4H-silicon carbide (P63mc, no. 186), Hf(C), 4H polytype, hexagonal (h) C site, charge +2, Hf relaxed off the site, like an interstitial beside a vacancy, no free-carrier scattering, 1e20 defects/cm³, averaged over directions by HSE06 (partly with r²SCAN force constants) + T-matrix and Boltzmann transport (remark: the same calculation in r2SCAN missed its lab check on dopants that give free carriers; the defect's scattering is probably a little low; from a small supercell, whose images affect the defect strongly) → LTC at 300 K with the defect modelled solely by changes in interatomic force constants 188 W m⁻¹ K⁻¹